DFT results

- Zr2TaNbC2N2 (Pc), periodic 2/2 multilayer: DFT-PBEsol mean interatomic distance between niobium and its 6 nearest neighbouring atoms 2.234 Å, mean interatomic distance between tantalum and its 6 nearest neighbouring atoms 2.213 Å
- Y2TaNbO8 (P-1), periodic 2/2 multilayer: DFT-PBEsol mean interatomic distance between niobium and its 6 nearest neighbouring atoms 2.022 Å